Computed values

[DFT (PBEsol)] SrPb2Sn (P4/mmm, #123), wavelength: 532, thickness: 10: chroma C* = 2, α_sol (flat surface) = 19 %, light transmittance τv of a layer of thickness 10 nm under daylight illumination = 22 %, spectral width of the hyperbolic region = 0.00 eV, 532 nm reflectivity contrast between light polarizations = 1 points
[r²SCAN with the coupling to phonons] PdH (P63mc, #186): r2SCAN Sommerfeld coefficient = 1.70 mJ/(mol K²)